First-principles data

Q: What does r²SCAN give for an O atom (bonded to 1 In, 1 Ga and 1 Zn; 3.20 Å from the defect) at an O vacancy holding one H (charge +1; as H on metal; the missing O was bonded to 1 In, 1 Ga and 1 Zn; nearest metals Zn at 1.9 Å, In at 2.1 Å, Ga at 2.7 Å, Zn at 3.4 Å and Zn at 3.4 Å) in a-InGaZnO₄ (low density, 5.53 g/cc) (remark: such values missed their lab check; a learned potential made the glass; includes a lasting rearrangement of the glass)?
A: The ¹⁷O quadrupole coupling C_Q (eQV_zz/h) is 5.56 MHz and the quadrupole asymmetry parameter η is 0.64.